Calculated properties

## beta-silicon nitride (P63/m), Bi incorporated on the Si sublattice, charge +1, atom: Si with 4 N at 1.73 to 1.77 Å, 3.8 Å from the defect
DFT-r2SCAN results
net Bader charge on Si in the ground state: 3.08 e
Δq_Bader(Si) relative to the pristine bulk: 0.00 e

## (0001) face of low quartz (α-SiO2), terminated by geminal silanols at 9.7 per nm², surface Si atom (bonded to 3 O, and to C of the adsorbate; 1.0 Å below the adsorbate-free surface's top heavy atom) beside reacted CF2 (turned into CHF2O (with OH from the slab, on Si)), 0.70 nm⁻² coverage
r2SCAN on r2SCAN+rVV10 geometries results
remark: other products may be lower
net Bader charge of the silicon atom in the ground state: 3.12 e
final-state Bader charge of Si, including the core-hole charge: 3.02 e

## adsorbate-free CoSi2(111) cut to expose an intact Si-Co-Si sandwich layer, surface Si atom (bonded to 3 Co and 3 Si, and to Cl and Ta of the adsorbate; level with the adsorbate-free surface's top heavy atom; one of 2 alike) beside intact adsorbed TaCl5, 0.91 nm⁻² coverage
r2SCAN on r2SCAN+rVV10 geometries results
remark: at best metastable, as a reacted form is lower
net Bader charge of the silicon atom in the ground state: 0.89 e
final-state Bader charge of Si, including the core-hole charge: -0.06 e

## sinoite (disilicon dinitride oxide), C–H defect pair (C_N–H_i), charge state 0
DFT-r2SCAN results
average net Bader charge of 3 silicon atoms at a distance of 2.0 Å from the defect centre: 3.06 e
q_Bader(O) for one atom 2.6 Å from the defect center: -1.64 e
q_Bader(O) for one atom 2.7 Å from the defect center: -1.64 e
average net Bader charge of 2 nitrogen atoms at a distance of 2.8 Å from the defect centre: -2.31 e
q_Bader(N) for one atom 2.9 Å from the defect center: -2.31 e
q_Bader(O) for one atom 3.0 Å from the defect center: -1.64 e

## bare monoclinic ZrO2(-111), Si atom (in C3H9Si; bonded to 3 C, and to O of the surface) of reacted SiHMe3 (split into C3H9Si (on O) and H (on Zr)), coverage 0.75 per nm²
r2SCAN on r2SCAN+rVV10 geometries results
remark: other products may be lower
net Bader charge of the silicon atom in the ground state: 2.90 e
final-state Bader charge of Si, including the core-hole charge: 2.25 e
adsorbate's uptake of Bader electrons in response to core ionisation (overstates the charge transfer): 0.24

## bare Si(100) p(2×2) surface with tilted dimers, surface Si atom (bonded to 3 Si, and to Cl of the adsorbate; 0.3 Å below the adsorbate-free surface's top heavy atom; one of 2 alike) beside reacted ZrCl4 (split into Cl2Zr (on Si) and 2 × Cl (on Si)), 0.85 nm⁻² coverage
r2SCAN on r2SCAN+rVV10 geometries results
remark: other products may be lower
net Bader charge of the silicon atom in the ground state: 0.64 e
final-state Bader charge of Si, including the core-hole charge: -0.50 e
range of initial-state Si 2p3/2 core-level shifts among like atoms (max − min): 0.18 eV

## TiN(111) covered by 2/3 ML O + 1/3 ML OH, both on the N sites that continue the bulk lattice, Si atom (in C7H18NSi, which has no bond to the surface; bonded to N and 3 C) of reacted trimethyl(pyrrolidino)silane (turned into C7H18NSi (with H from the slab, with no bond to the surface)), 1.08 nm⁻² coverage
r2SCAN on r2SCAN+rVV10 geometries results
remark: an idealized termination; other products may be lower
net Bader charge of the silicon atom in the ground state: 2.84 e

## a-Al2O3 (7.2 F/nm²), Si atom (bonded to 3 H and N; one of 3 alike) of intact adsorbed trisilylamine, 0.90 nm⁻² coverage
r2SCAN on r2SCAN+rVV10 geometries results
remark: one small patch, and a learned potential made the glass; the surface is metastable, as it has a lower form
net Bader charge of the silicon atom in the ground state: 2.72 e
final-state Bader charge of Si, including the core-hole charge: 1.96 e
adsorbate's uptake of Bader electrons in response to core ionisation (overstates the charge transfer): 0.10
range of initial-state Si 2p3/2 core-level shifts among like atoms (max − min): 0.19 eV

## amorphous HfO2 between TiN(001) electrodes with 5.2 more O per nm², added Si atom (bonded to 5 O at 1.66 to 1.80 Å; 3.1 Å into the amorphous HfO2 from the electrode's outer plane) at Si on Hf's site (3.1 Å into the amorphous HfO2 from the electrode's outer plane) in a stack
DFT-r2SCAN results
remark: one small model of the interface; the stack has a lower, rebuilt form
ground-state net Bader charge on the silicon atom: 3.31 e
number of extra electrons on the core-ionised atom in bands within approximately 1 eV of the Fermi level: 0.01

## bare Pnma-NiSi(010) (shortest cell edge along b), surface Si atom (bonded to H, 4 Ni and Si; 0.1 Å above the adsorbate-free surface's top heavy atom; one of 2 alike) beside reacted H2Se (split into Se (on Ni and Si) and 2 × H (on Si)), 0.89 nm⁻² coverage
r2SCAN on r2SCAN+rVV10 geometries results
remark: the thin slab distorts; the surface is metastable, as it has a lower form; other products may be lower
net Bader charge of the silicon atom in the ground state: 0.87 e
final-state Bader charge of Si, including the core-hole charge: -0.06 e
range of initial-state Si 2p3/2 core-level shifts among like atoms (max − min): 0.09 eV

## 4H-silicon carbide, missing C atom, 4H, q = 0, C site (4 × Si at 1.89 Å)
DFT-r2SCAN results
remark: the vacancy's electrons may be shared out unevenly
average net Bader charge of 2 silicon atoms at a distance of 1.8 Å from the defect centre: 1.96 e
average net Bader charge of 2 silicon atoms at a distance of 1.9 Å from the defect centre: 1.97 e
q_Bader(C) for one atom 2.9 Å from the defect center: -2.63 e
average net Bader charge of 3 carbon atoms at a distance of 3.0 Å from the defect centre: -2.64 e
average net Bader charge of 8 carbon atoms at a distance of 3.1 Å from the defect centre: -2.74 e
average net Bader charge of 2 silicon atoms at a distance of 4.7 Å from the defect centre: 2.68 e

## clean AlN(10-10), Si atom (in C3H9Si; bonded to 3 C, and to N of the surface) of the adsorbed product of the step SiMe3(NMe2) → SiMe3* + NMe2*, 1.08 nm⁻² coverage
r2SCAN on r2SCAN+rVV10 geometries results
remark: the product may have lower forms
net Bader charge of the silicon atom in the ground state: 2.83 e
final-state Bader charge of Si, including the core-hole charge: 2.02 e
adsorbate's uptake of Bader electrons in response to core ionisation (overstates the charge transfer): 0.38

## (2×2)-O/Ru(0001) (0.25 ML, hcp hollow), Si atom (bonded to 4 C) of intact adsorbed SiMe4, 0.99 nm⁻² coverage
r2SCAN on r2SCAN+rVV10 geometries results
net Bader charge of the silicon atom in the ground state: 2.78 e

## bare Cu(111), Si atom (bonded to N and 3 C) of intact adsorbed SiMe3(NMe2), coverage 1.14 per nm²
r2SCAN on r2SCAN+rVV10 geometries results
remark: the hole is probably overscreened in this small cell
final-state Bader charge of Si, including the core-hole charge: 2.07 e
adsorbate's uptake of Bader electrons in response to core ionisation (overstates the charge transfer): 0.35

## rhodium (Rh) (Fm-3m), Si replacing Rh at the coherent twin interface with (111) twin plane
DFT-r2SCAN results
Bader charge on Si at the site closest to the fault plane: 0.65 e
nearest-neighbour distance of Si at the site closest to the fault plane: 2.658 Å
Bader charge on Si in the bulk-like region far from the fault: 0.66 e
dNN(Si) far from the fault: 2.654 Å
relaxation volume far from the fault: -1.8 Å³

## bare TiSi2 (001) substrate (C54 phase), surface Si atom (bonded to Si and 3 Ti, and to O and N of the adsorbate; 0.1 Å below the adsorbate-free surface's top heavy atom) beside reacted NO (split into N (on Si and Ti) and O (on Si and Ti)), 0.64 nm⁻² coverage
r2SCAN on r2SCAN+rVV10 geometries results
remark: the thin slab distorts; the surface is metastable, as it has a lower form; other products may be lower
net Bader charge of the silicon atom in the ground state: 1.15 e
final-state Bader charge of Si, including the core-hole charge: 0.67 e